DFT results

amorphous InGaZnO4 (cooled at 3 K/ps), Ga atom (neighbours O at 1.87, 1.88 and 1.97 Å; nearest metal Zn at 3.06 Å; 1.84 Å from the defect) with the most spin in its sphere at an O vacancy (charge +1; the missing O was bonded to 1 In, 1 Ga and 2 Zn; nearest metals Ga at 1.8 Å, Zn at 1.9 Å, In at 2.5 Å, Zn at 2.8 Å and Ga at 3.6 Å)
functional: r2SCAN
remark: a learned potential made the glass; it may ionize in a larger cell; this form is never the stable one in HSE06
local s spin magnetization inside the PAW sphere: 0.123 electrons
p-projected spin density integrated over the atomic PAW sphere: 0.084 electrons
atomic d spin population ρd within the PAW radius: 0.007 electrons